Computed values

When an O atom (neighbours Ga at 1.87 Å (which has 4 O), In at 2.06 Å (4 O), Zn at 2.14 Å (4 O); 2.46 Å from the defect) at an O vacancy (charge +2; the missing O was bonded to 2 Ga and 1 Zn; nearest metals Zn at 1.7 Å, Ga at 2.6 Å, Ga at 2.8 Å, Ga at 3.6 Å and Ga at 3.7 Å) in low-density amorphous InGaZnO4 (5.24 g/cm³) (1 eV broadening applied, energy calibrant: measured ZnO peak) is calculated with LAK with a full core hole on r2SCAN geometries (remark: such values missed their lab check; a learned potential made the glass; includes a lasting rearrangement of the glass), the O K-edge XANES onset energy at σ = 0.25 Mb is 530.53 eV, the O K-edge XAS centroid (528–548 eV) is 538.09 eV, the E_peak (O K-edge XAS, peak 1 of 3) is 530.9 eV, the energy of the 2nd of 3 maxima in the oxygen K-edge X-ray absorption spectrum is 533.3 eV and the O K-edge absorption peak energy (3rd of 3 peaks) is 542.9 eV.
When an O atom (neighbours Ga at 1.86 Å (which has 4 O), Zn at 1.96 Å (4 O), In at 2.22 Å (6 O), In at 2.41 Å (6 O)) in amorphous In-Ga-Zn oxide (In:Ga:Zn = 5:1:3) (defect-free, quenched sample 4, 1 eV broadening, energy scale calibrated to ZnO's measured peak) is calculated with r2SCAN with a full core hole (remark: such values missed their lab check; a learned potential made the glass), the O K-edge XANES onset energy at σ = 0.25 Mb is 532.34 eV, the O K-edge XAS centroid (528–548 eV) is 538.37 eV, the E_peak (O K-edge XAS, peak 1 of 2) is 534.6 eV and the energy of the 2nd of 2 maxima in the oxygen K-edge X-ray absorption spectrum is 537.9 eV.
When the O atom (of those within 4 Å) whose 1s level changes most at an O vacancy (charge +2) in amorphous-phase Ga2O3 is calculated with r2SCAN with a full core hole (remark: such values missed their lab check; a learned potential made the glass; some sites aren't minima in HSE06; some sites include a lasting rearrangement of the glass), the mean O K-edge absorption onset over 16 sites (cross-section threshold 0.25 Mb, 1 eV broadening, calibrated to the measured ZnO peak) is 532.76 eV, the oxygen K-edge X-ray absorption threshold, lowest of 16 sites, taken where the cross section reaches 0.25 Mb with 1 eV broadening and calibration against the measured peak of ZnO is 532.16 eV, the 16-site maximum of the O K-shell photoabsorption threshold E_th (0.25 Mb crossing, 1 eV smearing, calibrated to the experimental ZnO peak position) is 533.29 eV, the site-to-site variation in the oxygen K-edge onset (1σ, 16 sites) is 0.31 eV, the 16-site mean of the normalised first moment M_1/M_0 of the O K-edge XAS (528–548 eV integration window, 1 eV broadening, calibrated against the measured ZnO peak) is 538.84 eV and the O K-edge XANES centroid energy (min. of 16 sites, range 528–548 eV, broadening 1 eV, calibrated to the expt. ZnO peak) is 538.48 eV.
We ran r2SCAN with half a core hole on an O atom (neighbours Ga at 1.82 Å (which has 4 O), Zn at 1.92 Å (4 O), Zn at 1.93 Å (4 O)) in amorphous In-Ga-Zn oxide (In:Ga:Zn = 1:2:1) (defect-free, quenched sample 2, rearranged to a lower form, 1 eV broadening, energy scale calibrated to ZnO's measured peak) (remark: such values missed their lab check; a learned potential made the glass) and found that its O K-edge XANES onset energy at σ = 0.25 Mb is 532.33 eV, its O K-edge XAS centroid (528–548 eV) is 539.20 eV, its E_peak (O K-edge XAS, peak 1 of 4) is 534.8 eV, its energy of the 2nd of 4 maxima in the oxygen K-edge X-ray absorption spectrum is 537.2 eV, its O K-edge absorption peak energy (3rd of 4 peaks) is 540.6 eV and its 4th peak energy in O K-XANES (of 4 peaks) is 546.2 eV.